DFT (r2SCAN) run on RhLa₂Si₃ in P6/mmm, no. 191 finished: shear modulus G = 61 GPa, Young's modulus = 151 GPa
DFT (r2SCAN) run on OsHf in Pm3̄m, no. 221, (211) surface plane finished: WF = 3.6 eV
G0W0 from r2SCAN (with r2SCAN's spin-orbit coupling added) run on ScInS3 in Cmc21 finished: calculated lowest direct energy gap at the G0W0 level including spin–orbit interaction = 3.28 eV, calculated direct QP gap minus fundamental QP gap (G_0W_0, SOC included) = 0.11 eV
DFT (r2SCAN) run on Mg₈B₅₆N in Pmm2, no. 25, NSP calculation finished: theoretical density = 2.63 g/cc, crystal binding energy relative to isolated atoms = 5.76 eV atom⁻¹, DOS at EF = 0.06 per eV per atom
r2SCAN+rVV10 run on Ag8MnSn3Te4S8 in Fmm2 (remark: the magnetic order is undecided) finished: magnetic moment per atom = 0.1 μ_B/atom
DFT (r2SCAN) run on TcAlSi in I4mm finished: theoretical density = 6.34 g/cc, ΔE vs. competing phases = 12 meV per atom, crystal binding energy relative to isolated atoms = 5.51 eV atom⁻¹
DFT (r2SCAN) run on BeCaO₂ in P3₁21, no. 152 finished: K0 = 144 GPa
DFT (r2SCAN) run on Mg4Co4Ge4H in P-42m finished: formation enthalpy = -0.1 eV atom⁻¹